First-principles data

PtPd2Te3Se3 (R3), sheet, 3 layers | r2SCAN+rVV10 (remark: doubtful) | work function Φ: 4.59 eV
cubic CuGaGe (#216), (1 1 0) face, 6.1 Å film | r2SCAN | work function Φ: 4.70 eV
Ca3Ga4Si2, (110) film, about 8 Å thick (on the ordered crystal's own axes), with Li for the outermost Ca | r2SCAN | work function Φ: 3.99 eV
orthorhombic Ti3MoCo2Si3 (#38), (0 1 0) face, 5.4 Å film | optPBE-vdW | work function Φ: 4.22 eV
Ru3Ga2Al, (010) film, about 13 Å thick ({110} on the underlying cubic axes), with Si for the outermost Ga | r2SCAN | work function Φ: 4.75 eV
monoclinic Mg5YAg6 (#10), (0 0 1) face, 14.2 Å film | r2SCAN | work function Φ: 4.09 eV
tetragonal Ti8In (#139), (0 0 1) face, 3.9 Å film | HISS | work function Φ: 3.59 eV
ThAu2In, (110) film, about 12 Å thick, with Ag for the outermost Au | r2SCAN | work function Φ: 3.93 eV
tetragonal Sc3Zn2Ga (#123), (1 1 0) face, 7.0 Å film | r2SCAN+SOC | work function Φ: 4.01 eV
FeCo4Ni8 (C2/m), (001) surface, 10.1 Å film | BEEF-vdW | work function Φ: 4.42 eV
tetragonal Ta2VSi2 (#127), (1 0 0) face, 9.7 Å film | PBEsol | work function Φ: 4.50 eV
cubic HfRhNiSn (#216), (1 1 0) face, 9.0 Å film | LDA | work function Φ: 4.39 eV
MoSi2-type OsAl2, (0 0 1) face, 8.3 Å film | mTASK | work function Φ: 2.32 eV
tetragonal NiGe4 (#125), (1 0 1) face, 7.6 Å film | vdW-DF-C09 | work function Φ: 4.36 eV
TiMo4S8Se2, Re substituting for Mo (site 2 of 4) in a sheet, 1 in 8 | TASK (remark: doubtful) | work function Φ: 5.40 eV
In2Te (C2/m), (110) surface, 12.4 Å film | PBEsol | work function Φ: 4.22 eV